DFT results

[a learned potential, in random cells that it relaxed and DFT didn't] Sc2Ti2B5C [P-3m1, no. 164], pair: Sc Ti: ordering energy by a learned potential = 23 meV per atom
[a learned potential, in random cells that it relaxed and DFT didn't] CrFe2Co2B5 [P21/m, no. 11], pair: Co Fe: ordering energy by a learned potential = 11 meV per atom
[a learned potential, in random cells that it relaxed and DFT didn't] Mn2Rh4AlSi [P4/mmm, no. 123], pair: Al Si: ordering energy by a learned potential = 1 meV per atom
[a learned potential, in random cells that it relaxed and DFT didn't] Li2Mg(CO3)2 [P-1], pair: Li Mg: ordering energy by a learned potential = 62 meV per atom